Calculated properties

La₂PdAl₆ (P-3m1, no. 164) was studied in PET-MAD-S 1.6 (machine-learned potential), where its Voigt–Reuss–Hill shear modulus equals 36.87 GPa, its Young's modulus E in the Hill approximation equals 92.71 GPa, its elastic constant C11 equals 100.6 GPa, its elastic constant C12 equals 34.84 GPa, its elastic constant C13 equals 45.64 GPa and its elastic constant C33 equals 125.7 GPa.